Calculations on C vacancy in CaC2 [I4/mmm] (in the growth that favours it most) with r²SCAN with HSE06 band edges yield a formation energy with Fermi level at valence band top (charge +1) of 1.25 eV, a formation energy with Fermi level at valence band top (charge 0) of 2.92 eV and a formation energy with Fermi level at valence band top (charge -2) of 9.00 eV.
Calculations on Ba3In4O9 [R32] with DFT-r2SCAN yield a volume of 15.4 Å³/atom.
Calculations on the Ba self-interstitial in rock salt barium selenide (in the growth that favours it most) with r²SCAN+rVV10 with HSE06 band edges (remark: further charges may be stable) yield a formation energy with Fermi level at valence band top (charge +2) of -1.50 eV and a formation energy with Fermi level at valence band top (charge +1) of 1.07 eV.
With r²SCAN with HSE06 band edges, we obtain for interstitial H in BaAu2O4 [I41/a] (in equilibrium with the phases into which the crystal would decompose) (remark: further charges may be stable) a formation energy with Fermi level at valence band top (charge +1) of -0.07 eV, a formation energy with Fermi level at valence band top (charge 0) of 2.13 eV and a formation energy with Fermi level at valence band top (charge -1) of 4.14 eV.
With r²SCAN+U, we obtain for the (11-20) surface of BaNiF6 [R-3m] (ending in 2 F over BaNiF2, from the bulk band edges) an electron affinity of 7.02 eV.
Calculations on a H interstitial defect in LiTaO2 [P63/mmc] with DD-RSH-CAM yield a transition level above valence band (+1/-1) of 1.93 eV and a transition level below conduction band (+1/-1) of 1.02 eV.
Calculations on the (110) surface of Sc4TiN4 [I4/m] (ending in half a plane of Ti over ScN) with DFT-r2SCAN yield a surface energy of 2.20 J/m2.
With DFT-HSE06, we obtain for a random alloy of Ga1.792Al0.208O3 [R-3c] a theoretical band gap with spin-orbit coupling of 4.87 eV, a theoretical least direct gap of 5.13 eV and a theoretical gap bowing of 1.41 eV.
With DFT-HSE06, we obtain for a Mg substitutional on In in corundum-type indium sulfide a transition level above valence band (+3/+1) of 0.57 eV, a transition level below conduction band (+3/+1) of 0.82 eV, a transition level above valence band (+1/-1) of 0.81 eV and a transition level below conduction band (+1/-1) of 0.58 eV.
Calculations on an In substitutional on Cd in ordered Hg0.5Cd0.5S [Pmn21] (in the growth that favours it most) with r²SCAN+rVV10 with HSE06 band edges yield a formation energy with Fermi level in mid gap of -0.36 eV.
Calculations on TiNiP [Pnma] with DFT-r2SCAN yield a nearest neighbours (Ni–P) of 2.25 Å and a nearest neighbours (Ti–P) of 2.53 Å.
Calculations on hexagonal barium titanium sulfide(11-21) surface [P63/mmc] (BaS (out of BaS3) termination above Ti and, on the other side, 2 S (out of BaS3) termination above Ti) with DFT-r2SCAN yield a mean surface energy of 0.41 J/m² and a mean tensile surface stress averaged over directions of 0.8 N/m.
With DFT-r2SCAN, we obtain for a neutral Y vacancy in Y6Pd2Ag [Immm] (site 8l at 0 0.31 0.24, Y-rich) a defect formation energy of 1.88 eV.
Calculations on a dilute Si solute in ZrCoGa [P-62m] with DFT-r2SCAN (remark: it replaces Ga; with a chemical potential of -0.96 eV for the replaced atom) yield a heat of solution from its element of -1.51 eV.
Calculations on Ag3SnSe2S2(20-1) surface [C2] (Ag termination above S) with r²SCAN+rVV10 yield a work function of 5.55 eV.
With DFT-HSE06, we obtain for O on Bi's site in CaMg2Bi2 [P-3m1] a transition level above valence band (+1/0) of 0.57 eV, a transition level below conduction band (+1/0) of 0.54 eV, a transition level above valence band (0/-1) of 0.81 eV and a transition level below conduction band (0/-1) of 0.31 eV.